Simulation summary

GGA-PBEsol run on UHf3C4 (P4/nmm), (001) surface finished: workfunction = 2.13 eV
r²SCAN run on orthorhombic BaLaGa3O7 (Cmm2) finished: average volume per atom = 15.1 Å³ per atom
r²SCAN run on TiCuSi (Pnma) finished: formation energy per atom = -0.57 eV/atom
r²SCAN run on (11-20)-oriented hexagonal TaMo3N6 surface (P6_3/mcm) finished: workfunction = 4.09 eV